Simulation summary

The reaction P=O + HCl → P(Cl)-OH of one molecule with one P=O bond in phosphosilicate glass (PSG) with P:Si = 1:8 (Si32P4O74 model) (representative site with d(P=O) = 1.45 Å, nearest-neighbour O at 1.45, 1.57, 1.57 and 1.58 Å from the attacked P, =O atom bound to 1 P) was studied in rev-vdW-DF2 on r²SCAN+rVV10 geometries (remark: not checked against measurements; the glass is a bond-switching model), where its energy of the molecular precursor state relative to the gas-phase molecule plus the empty glass equals -0.09 eV.